- CaSrBaH4Br2 [P4/nmm, tetragonal]: HSE06 calculated bandgap 2.55 eV
- W7Ge [P4/mmm, tetragonal]: r2SCAN calculated bandgap 0.00 eV
- delafossite AlAuO2 [R-3m, rhombohedral]: r2SCAN calculated bandgap 0.94 eV
- ThPd12Ac3S16 [Fm-3, cubic]: r2SCAN calculated bandgap 0.00 eV
- SnCa3O [R-3m, rhombohedral]: HSE06 calculated bandgap 1.02 eV
- AlSi7C7N [Pmn2_1, orthorhombic]: HSE06 calculated bandgap 3.27 eV
- Al2Si34C35O [Pm, monoclinic]: HSE06 calculated bandgap 2.60 eV
- Li2H4TeO6 [C2/m, monoclinic]: HSE06 calculated bandgap 5.23 eV
- Al2Si7C7N2 [P3m1, trigonal]: HSE06 calculated bandgap 1.11 eV
- IrTlS2 [R-3m, rhombohedral]: HSE06 calculated bandgap 0.47 eV
- ordered In0.25Ga0.25Al0.5P [Pmn2_1, orthorhombic]: r2SCAN calculated bandgap 1.78 eV
- AcCa2PI4 [P3m1, trigonal]: HSEsol calculated bandgap 2.74 eV